Task: estimate the MACE-MPA-0 (machine-learned potential) result for Sr5N2Se2 in C2/m (+1.5% biaxial strain in the (001) plane).
Answer: ΔE vs. the undeformed cell 3.238 meV per atom and mean biaxial stress (tension positive) 1.249 GPa

Q: What does r2SCAN give for NiPd5Ge4 in #6 ([100] axis strained by +1.5%, remaining dimensions unchanged)?
A: The mean NN distance is 2.457 Å, the shortest bond length from Pd to its first coordination sphere is 2.456 Å and the maximum first-shell bond length around palladium is 3.238 Å.

Q: What does PBEsol give for Al4CuYGe2 in #166?
A: The lowest optical phonon frequency at Γ (imaginary shown as negative) is 74.39 cm⁻¹.

Task: estimate the PBEsol result for Hg3Be4S3Te4 in R3m.
Answer: ΔE_f -0.27 eV atom⁻¹